According to DFT-r2SCAN, Cu replacing Sn (Cu(Sn)) in Zn2SnO4 (P4122, No. 91) (remark: this charge state isn't settled) has a d_min(Cu–O), q = -2 of 1.97 Å and a Cu displacement from the ideal lattice site, charge state -2 of 0.03 Å.